DFT results

ScAuPb (#216) | the relaxation of a second structure type (r²SCAN) | calculated functional's gap in the ZrBeSi-type form 0.00 eV
MgAuSb (F-43m) | the relaxation of a second structure type (r²SCAN) | calculated functional's gap in the ZrBeSi-type form 0.00 eV